DFT results

pristine Ru(0001), (ethylcyclopentadienyl)(pyrrolyl)ruthenium adsorbed on a full inhibitor layer of bis(dimethylamino)dimethylsilane (bound by SiMe2(NMe2)2 → SiC6H17N2* + ½ H2; 1.9 per nm²), 1.57 nm² cell by r2SCAN+rVV10 (remark: it binds more strongly between the inhibitors) -> shortest distance from the molecule's H to an inhibitor's N 2.41 Å, height of the precursor's Ru above the undisturbed layer's top heavy atom 1.7 Å, net Bader charge of the adsorbed molecule -0.01 e